DFT results

C8H9ClN4O [P-1] by r2SCAN+rVV10 shifted to the HSE06 gap => photon energy hν at the 1 per micron onset of direct absorption 4.42 eV, theoretical absorption onset relative to the band gap 0.08 eV, photon energy hν at the 10 per micron onset of direct absorption 4.58 eV, α_direct at λ = 589 nm 0.00 per μm, maximum theoretical PV efficiency for a 0.5-micrometer-thick absorber (direct absorption only) 0.0 %
Sr6MgZn5 [Cmmm] by DFT (r2SCAN) => ρλ product along the least favorable axis 17.8 ×10⁻¹⁶ Ω m²
LaMn2Rh3 [P6/mmm] by DFT (r2SCAN) => orbital-resolved DOS at E_F for La 5d (eV⁻¹ per La atom) 0.52, orbital-resolved DOS at E_F for La 4f (eV⁻¹ per La atom) 0.055, orbital-resolved DOS at E_F for Mn 3d (eV⁻¹ per Mn atom) 0.41, orbital-resolved DOS at E_F for Rh 4d (eV⁻¹ per Rh atom) 0.53
Pu2NBr3 [C2/m] by r2SCAN+rVV10 => m*_DOS (electrons) 9.4 m₀, N_C (300 K) 7.2e+20 cm⁻³, energy difference from the first conduction band to the next with the same spin 0.00 eV, energy separation to the opposite-spin conduction band minimum 0.59 eV, valence-band hole effective mass 5.3 m₀, valence-band density-of-states effective mass 4.9 m₀
Dy2VO5 [P2_1/c] by r2SCAN+U => elastic constant C44 59.8 GPa, elastic constant C55 29.3 GPa, elastic constant C66 76.1 GPa, elastic constant C15 29.0 GPa, elastic constant C25 6.4 GPa, elastic constant C35 -4.1 GPa
Ca2YMg [P4mm] by DFT (r2SCAN) => number of electrons in occupied 4d states per Y atom 2.4, occupied Y 4d band center relative to the Fermi level -0.82 eV
AlSiPo [R-3m] by r2SCAN+rVV10 => E above hull 34 meV atom⁻¹, cohesive energy 3.79 eV/atom, ρ 5.13 g cm⁻³, heat of formation with spin-orbit effects included -0.046 eV/atom
Rb4TeI7 [C2/m] by r2SCAN+rVV10 => electronic density of states N(E_F) with SO coupling 0.20 per eV per atom
K4TiO4 [P-1] by DFT (r2SCAN) => electric field gradient (EFG) V_zz at titanium nuclei -1.94 ×10²¹ V/m², Ti-site field-gradient asymmetry parameter 0.99, size of the Ti NMR quadrupolar coupling C_Q 11.6 MHz, highest Ti NQR frequency 2.23 MHz
La3Si4 [Immm] by DFT (r2SCAN) => plasma frequency ω_p 3.22 eV, v_F,rms 4.19 ×10⁵ m/s, λ × ρ_0 21.8 ×10⁻¹⁶ Ω m², min. plasma freq. 2.51 eV, maximum Drude plasma frequency 3.87 eV, ρλ along the most favorable axis 16.3 ×10⁻¹⁶ Ω m²
SrAgGa [P6_3/mmc] by DFT (r2SCAN) => interband contribution to ε_2 at 3 eV 3.1, interband contribution to ε_2 at 5 eV 4.4
MnSn [P6_3/mmc] by DFT (r2SCAN) => Mn atomic magnetic moment μ(Mn) 3.61 Bohr magnetons, Sn atomic magnetic moment μ(Sn) -0.22 Bohr magnetons
Ba3Sr2InAl5 [P-6m2] by DFT (r2SCAN) => elastic constant C11 59.2 GPa, elastic constant C12 18.8 GPa, elastic constant C13 16.6 GPa, elastic constant C33 57.5 GPa, elastic constant C44 17.4 GPa
SrAu11Sn [C2/m] by DFT (r2SCAN) => theoretical E_gap 0.00 eV
CaAc4S7 [Cm] by r2SCAN+rVV10 => mean atomic volume 28.4 Å³/atom
SmScGe [I4/mmm] by DFT (r2SCAN) => real dielectric function ε_1(633 nm) 5.1, imaginary part of the dielectric constant at a wavelength of 633 nm 21
CaPdP [I4_1md] by DFT (r2SCAN) => incompressibility 92 GPa
Na2ZnS2 [P2_1/c] by r2SCAN shifted to the HSE06 gap => photon energy hν at the 1 per micron onset of direct absorption 3.52 eV, theoretical absorption onset relative to the band gap 0.05 eV, photon energy hν at the 10 per micron onset of direct absorption 4.33 eV, α_direct at λ = 589 nm 0.00 per μm, maximum theoretical PV efficiency for a 0.5-micrometer-thick absorber (direct absorption only) 1.2 %
FrAu2As [Cmcm] by r2SCAN+rVV10 => mean atoms-in-molecules (AIM) charge on Fr 0.80 e, mean atoms-in-molecules (AIM) charge on Au -0.37 e, mean atoms-in-molecules (AIM) charge on As -0.07 e
ZrCo [Cmcm] by DFT (r2SCAN) => Zr–Co nearest-neighbor distance 2.63 Å
MFM-300(In) (C16H8In2O10) by r2SCAN+rVV10 => electron effective mass 30.00 m₀
Nb2Ni4Zn3 [P-3m1] by DFT (r2SCAN) => absorption cross section per unit volume of a small sphere in water from 400 to 700 nm 9.9 μm²/μm³, absorption cross section per unit volume of a small sphere in water from 700 to 1350 nm 4.7 μm²/μm³
CrSnSe3 [P2_1/m] by r2SCAN+rVV10 => ρλ product along the least favorable axis 176 ×10⁻¹⁶ Ω m²
YRh2Zn [P4/mmm] by DFT (r2SCAN) => plasma frequency ω_p 4.84 eV, v_F,rms 6.18 ×10⁵ m/s, λ × ρ_0 13.3 ×10⁻¹⁶ Ω m², min. plasma freq. 3.88 eV, maximum Drude plasma frequency 5.26 eV, ρλ along the most favorable axis 11.7 ×10⁻¹⁶ Ω m²
ScZrCo4 [F-43m] by r2SCAN with spin–orbit coupling => Sc orbital moment for magnetization along the a axis -0.011 Bohr magnetons, Zr orbital moment for magnetization along the a axis -0.015 Bohr magnetons, Co orbital moment for magnetization along the a axis 0.067 Bohr magnetons
Na4In3RuO8 [R-3m] by DFT (r2SCAN) => ab-plane effective electron mass 0.63 m₀, electron m* (∥ c) 1.9 m₀
Rb4PoSe [P4/mmm] by r2SCAN+rVV10 => theoretical E_gap 1.83 eV
C26H24Br2CoN4O8 [P-1] by hybrid DFT (HSE06) => theoretical minimum direct band gap 3.45 eV
Cr2MnFeAl2 [P4mm] by DFT (r2SCAN) => mean atomic volume 13.7 Å³/atom
ordered Mg0.5Cd0.5I2 [R-3m] by r2SCAN+rVV10 => ab-plane effective electron mass 0.46 m₀, electron m* (∥ c) 11 m₀
LaRhBi2 [P4/nmm] by r2SCAN+rVV10 => occupied Bi 6s band center relative to the Fermi level -11.10 eV, number of electrons in occupied 6p states per Bi atom 3.2, occupied Bi 6p band center relative to the Fermi level -2.85 eV
Ba3CeTiS6 [R-3c] by r2SCAN+rVV10 => m*_DOS (electrons) 3.2 m₀, N_C (300 K) 1.4e+20 cm⁻³, energy difference from the first conduction band to the next with the same spin 0.00 eV, energy separation to the opposite-spin conduction band minimum 0.04 eV, valence-band hole effective mass 7.2 m₀, valence-band density-of-states effective mass 7.0 m₀